Computed values

[transition-state theory on optB88-vdW//r2SCAN+rVV10] bare (0001) face of ruthenium, reaction Ru(dmbd)(CO)3 → Ru(dmbd)(CO)2* + CO* (Ru(dmbd)(CO)3 = tricarbonyl(2,3-dimethylbutadiene)ruthenium) at a full inhibitor layer of butanal (bound by butanal → C4H7O* + ½ H2; 3.8 per nm²), less one molecule per cell,, 10 Pa gas pressure, 1.57 nm² cell (remark: not checked against measurements; a higher saddle may lie on the way; an unconfirmed saddle; the inhibitors move aside, over an unknown barrier; the rate leaves out the wait in a deeper state, so may be far too fast; with estimated vibrations): log kb (base 10, backward reaction, s⁻¹) at 250 °C = 11.1, log10 of the reactive uptake coefficient at 250 °C = 0.0